DFT results

At the r2SCAN on r2SCAN+rVV10 geometries level, a surface O atom (bonded to 3 Hf, and to Ti of the adsorbate; 1.1 Å below the adsorbate-free surface's top heavy atom) beside the adsorbed product of the step Ti(OiPr)4 → Ti(OiPr)3* + OiPr* on clean monoclinic HfO2(-111) surface (areal coverage of 0.76 per square nanometer) (remark: the product may have lower forms) shows a Bader charge of O (ground state) of -1.32 e and a Bader charge of O (with the core hole, counting its charge) of -0.82 e. At the r2SCAN on r2SCAN+rVV10 geometries level, a surface O atom (bonded to 3 Zr, and to Hf of the adsorbate; 0.8 Å below the adsorbate-free surface's top heavy atom) beside the adsorbed product of the step Hf(NMe2)3* → Hf(NMe2)2* + NMe2* (earlier: Hf(NMe2)4 dissociates at its bond to NMe2) on bare monoclinic ZrO2(-111) (coverage 0.75 per nm²) (remark: the product may have lower forms) shows a Bader charge of O (ground state) of -1.35 e and a Bader charge of O (with the core hole, counting its charge) of -0.84 e.